formula & symmetry & case & theory & remark & highest Γ-point phonon frequency [cm^-1] \\
\hline
Pd2CdZn6 & P-62m, #189 & - & MACE-MPA-0 (machine-learned potential) & without LO-TO splitting & 186 \\
PdAg2Br6 & P-31m, #162 & - & WC & without LO-TO splitting & 208 \\
Ca2Na2SeTeF2 & P4mm, #99 & - & HSE06 & without LO-TO splitting & 322 \\
LiBiCl6 & P312, #149 & - & HSE06 & without LO-TO splitting & 287 \\
SrLaInSn & F-43m, #216 & - & PET-OMat-S (machine-learned potential) & without LO-TO splitting & 116 \\
Mg3Sc2Ru & P4/mmm, #123 & - & PET-OMat-S (machine-learned potential) & without LO-TO splitting & 291 \\
SnSc4Te7 & P-3m1, #164 & - & r2SCAN+rVV10 & without LO-TO splitting & 248 \\
YSc2InN & P4/mmm, #123 & - & HSE06 & without LO-TO splitting & 476 \\
ordered In0.6Al0.4As0.2Sb0.8 & R3m, #160 & - & r2SCAN & without LO-TO splitting & 351 \\
Ta10MoW & C2/m & +1.5% biaxial strain in the (001) plane, other dimensions held & PBEsol & without LO-TO splitting & 193 \\
AgCu & P63/mmc, #194 & same cell size and shape as SnCu & PBEsol & without LO-TO splitting & 211 \\
ordered SnS0.4Se0.4Te0.2 & R3m, #160 & same cell size and shape as Ge5S2Se2Te & PET-MAD-S 1.6 (machine-learned potential) & without LO-TO splitting & 246 \\
ordered Cd0.5Mg0.5Se & P4/mmm, #123 & - & SevenNet-l3i5 (machine-learned potential) & without LO-TO splitting & 164 \\
Y2CuAgC & P4/mmm, #123 & - & HSE06 & without LO-TO splitting & 627 \\
NbRh7 & Fm-3m, #225 & - & PET-MAD-S 1.6 (machine-learned potential) & without LO-TO splitting & 240 \\
MgBeGe2P4 & I-4 & +2% biaxial strain in the (110) plane, other dimensions held & PBEsol & without LO-TO splitting & 501 \\